Calculated properties

When neutral Al(Ga) (site 1 of 3) in Ga3Al4P2As5 (#160) (56-atom cell, from the pure elements) is calculated with DFT-LDA (remark: doubtful: it includes the strain energy of another functional's geometry), the E_f is -0.35 eV. When Ag(Pb) in Ca5Pb3 (#193) (1 in 12) is calculated with r²SCAN, the a-axis length is 9.382 Å, the lattice constant c is 6.935 Å, the ⟨d⟩ from the doped site to its 11 NNs is 3.500 Å and the ΔV_atom/V_atom is -0.554 %. We ran r²SCAN on Mo(Ru) in pyrochlore Lu2Ru2O7 (1 in 8) and found that its substitutional energy is -2.74 eV. We ran BEEF-vdW on MoRuAl (#107) and found that its density of electronic states g(E) within roughly 0.2 eV on either side of the Fermi level is 0.527 states/eV per atom and its Fermi velocity averaged over the Fermi surface is 4.313 10⁵ m/s. We ran r2SCAN+SOC on Sc5Pd2Au (I4/mcm) and found that its density of electronic states g(E) within roughly 0.4 eV on either side of the Fermi level is 1.029 states/eV per atom. When a (100)-oriented surface of YFe4Si2 (#136) (7.0 Å film) is calculated with HISS, the density of electronic states g(E) within roughly 0.2 eV on either side of the Fermi level is 0.329 states/eV per atom, the electron spin polarization in an energy window around EF is 39.12 % and the largest on-site spin moment is 2.930 Bohr magnetons. When NbVCrCo (#139) is calculated with r2SCAN+rVV10 (remark: doubtful), the enthalpy of formation is -0.01 eV per atom. When the (001) surface of CaGeO3 perovskite (Pnma) (7.9 Å film) is calculated with DFT-LDA (remark: doubtful: it includes the strain energy of another functional's geometry), the surface energy per unit area is 1.50 J m⁻². We ran HSE on neutral V(In) (site 4 of 5) in Pd2Ni2AgIn5 (#156) (30-atom cell) and found that its density of electronic states g(E) within roughly 0.4 eV on either side of the Fermi level is 0.342 states/eV per atom. We ran PET-MAD-S 1.6+D3(BJ) (machine-learned potential) on a sheet of Hf5SSe8Te (Cm) (1 layer) and found that its cleavage energy Ecl is 0.34 J m⁻². We ran SOGGA on La3Pt4 (R-3) and found that its density of electronic states g(E) within roughly 0.4 eV on either side of the Fermi level is 0.499 states/eV per atom. We ran LAK on a (010)-oriented surface of GaAl4P4As (#8) (7.8 Å film) and found that its conduction band minimum below the vacuum level is 4.06 eV.